According to HSE06, a Ti substitutional on Hf in intermetallic HfPd₃ (Pm3̄m) (1 in 8) (remark: doubtful: the average over energy may be far from the value at the Fermi level itself, and can even change the other way) has an electronic density of states near the Fermi level (within about 0.4 eV) of 0.110 states/eV per atom.
According to r2SCAN, a Pt substitutional on Ni (4-fold site) in Ca₂Ni₃ZnSi₄ (calcium nickel zinc silicide) (C222) (1 in 9) has an electronic density of states near the Fermi level (within about 0.4 eV) of 0.407 states/eV per atom.
At the r2SCAN level, a Ti substitutional on Zr in HfZrAsP (P6₃mc) (1 in 8) shows an electronic density of states near the Fermi level (within about 0.4 eV) of 0.280 states/eV per atom.
At the r2SCAN+SOC level, a Mo substitutional on Ta (site 4 of 5) in Ta₅NbC₃ (tantalum niobium carbide) (P3m1) (1 in 20) shows an electronic density of states near the Fermi level (within about 0.4 eV) of 0.267 states/eV per atom.
According to LDA, Sr₂Pt₃GaSi₄ (strontium platinum gallium silicide) (C222) has an electronic density of states near the Fermi level (within about 0.4 eV) of 0.382 states/eV per atom.
At the PBEsol level, a neutral O interstitial defect in intermetallic AuAg₁₄Bi (Amm2) (32-atom cell) shows an electronic density of states near the Fermi level (within about 0.4 eV) of 0.292 states/eV per atom.
According to r2SCAN, a neutral O interstitial defect in intermetallic HfTi₂In (P4/mmm) (32-atom cell) has an electronic density of states near the Fermi level (within about 0.4 eV) of 1.054 states/eV per atom.
At the rev-vdW-DF2 level, intermetallic Mg₂WRh₃ (P4/mmm) shows an electronic density of states near the Fermi level (within about 0.4 eV) of 0.633 states/eV per atom.
At the HSE06 level, Ga substituting for Au in CuAuSn (I4/mmm) (1 in 10) shows an electronic density of states near the Fermi level (within about 0.4 eV) of 0.264 states/eV per atom.
According to r2SCAN, Cd substituting for Cu in Cu2Cr3TaS8 (P2/m) (1 in 4) (remark: not the ground state) has an electronic density of states near the Fermi level (within about 0.4 eV) of 0.100 states/eV per atom, an electron spin polarization in an energy window around EF of -78.09 %, a cell spin magnetic moment of 17 μ_B and a maximum atom-resolved spin moment of 2.897 μ_B.
At the TM level, a Ni substitutional on Fe in Fe₂B₃ (iron boride) (P6₃/mmc) (25% Ni) shows an electronic density of states near the Fermi level (within about 0.4 eV) of 0.392 states/eV per atom.
At the r2SCAN level, a Rh substitutional on Co in L12 VCo₃ (1 in 24) shows an electronic density of states near the Fermi level (within about 0.4 eV) of 0.793 states/eV per atom.
According to PBEsol, Ag2Cu (P4/nmm) has an electronic density of states near the Fermi level (within about 0.4 eV) of 0.283 states/eV per atom.
According to vdW-DF-cx, an Al substitutional on Ge in Mg₂Cu₃Ge (magnesium copper germanide) (R3̄m) (1 in 4) has an electronic density of states near the Fermi level (within about 0.4 eV) of 0.251 states/eV per atom.
According to HSE06, intermetallic SrPt₂Cd₄ (P4₂/mnm) has an electronic density of states near the Fermi level (within about 0.4 eV) of 0.312 states/eV per atom.
According to r2SCAN+SOC, Ag substituting for Cd in Yb2CdS4 (I41/amd) (1 in 4) has an electronic density of states near the Fermi level (within about 0.4 eV) of 2.538 states/eV per atom.